Relaxed structures from a DFT study of the gas-phase ligand exchange NiHCl + BH3 → NiH2 + BH2Cl

They can include metastable forms and fragments. Learned potentials proposed many of the starting structures.

The reactants' complex (1 B, 1 Cl, 4 H and 1 Ni atoms, triplet), relaxed in ωB97X-D3(BJ):
7
pbc="F F F"
Ni 0.445 0.297 -0.837
Cl 1.381 0.921 -2.594
H 0.675 -0.89 0.466
B -0.407 -0.272 0.766
H -0.049 0.959 0.739
H -1.106 -0.388 -0.303
H -0.938 -0.628 1.764
